DFT results

Within r²SCAN+rVV10, the tetragonal ThOS(001)/cubic BaSnO<sub>3</sub>(100) interface, fit 3 is found to have an interfacial work of separation of 1.20 J m-2, a minimum distance across the interface d<sub>min</sub> of 2.04 angstrom and an interface dipole Δ of 1.08 eV.
the bct In(001)/half-Heusler DyNiSb(110) interface was studied in r²SCAN+rVV10 (remark: this method failed a lab check: work of separation), where its interfacial work of separation equals 1.46 J m-2.
Within r²SCAN+rVV10, P-421m BaTe3(001) on Pm-3m PbTiO3(100) is found to have an interfacial work of separation of 0.245 J m-2, a minimum distance across the interface d<sub>min</sub> of 3.12 angstrom and an interface dipole Δ of 0.245 eV.
R-3m Bi2Te3(0001) on P63/mmc MoS2(0001) was studied in r²SCAN+rVV10, where its interfacial work of separation equals 0.279 J m-2, its minimum distance across the interface d<sub>min</sub> equals 3.49 angstrom and its interface dipole Δ equals -0.142 eV.